{"formula": "rhombohedral ZnGaAsS", "sg": "R3m", "xc": "DD-RSH-CAM", "computed band gap [eV]": 2.06}
{"formula": "tetragonal NaRbSeO4", "sg": "I-4", "xc": "PBEsol", "mean electron effective mass [m_e]": 0.63}
{"formula": "Ti2GaSb3", "sg": "P-4m2", "xc": "PBEsol", "density of states within about 0.2 eV of the Fermi level [states/eV per atom]": 0.465, "shear modulus (Hill average) [GPa]": 75.89, "Young's modulus (Hill average) [GPa]": 182.3, "elastic constant C11 [GPa]": 184.9, "elastic constant C12 [GPa]": 71.46, "elastic constant C13 [GPa]": 49.25}
{"formula": "orthorhombic MgCd2Sc6Zn3", "sg": "Cmmm", "xc": "HSE06", "volume [Å³/atom]": 20.6}
{"formula": "tetragonal TaNiAl2", "sg": "P4/mmm", "xc": "r2SCAN", "resistivity times mean free path, ρλ (in the basal plane) [10⁻¹⁶ Ω m²]": 11.56, "resistivity times mean free path, ρλ (along c) [10⁻¹⁶ Ω m²]": 13.98}
{"formula": "rhombohedral Ti3Al2", "sg": "R-3m", "xc": "r2SCAN", "volume [Å³/atom]": 16.5}
{"formula": "tetragonal BeCu2Br4", "sg": "I-42m", "xc": "PBEsol", "lowest optical phonon at the zone centre (negative if imaginary) [cm⁻¹]": 52.10, "mean electronic relative permittivity": 4.509, "long-wavelength refractive index (mean over directions)": 2.123, "birefringence (extraordinary less ordinary index)": -0.017}
{"formula": "Ba4SeS2Te", "sg": "Pmmm", "xc": "HSE06", "volume [Å³/atom]": 36.7}
{"formula": "tetragonal TaVNi2Al2", "sg": "P-4m2", "xc": "vdW-DF3-opt2", "elastic constant C44 [GPa]": 75.02, "Poisson's ratio (Hill average)": 0.285, "longitudinal speed of sound in a polycrystal [km/s]": 5.951, "transverse speed of sound in a polycrystal [km/s]": 3.262, "elastic Debye temperature [K]": 438.9}
{"formula": "V3Ni2", "sg": "I4/mmm", "case": "+1% uniaxial strain along [001]", "xc": "HSE06", "computed band gap [eV]": 0.00}
{"formula": "tetragonal CdHg3Te4", "sg": "P-4m2", "xc": "N12-SX", "computed smallest direct gap [eV]": 0.169}
{"formula": "TiRhPtAu", "sg": "Pmmm", "case": "on the lattice of ZrRhPtAu", "xc": "HSE06", "density of states within about 0.2 eV of the Fermi level [states/eV per atom]": 0.161, "mean Fermi velocity [10⁵ m/s]": 4.260}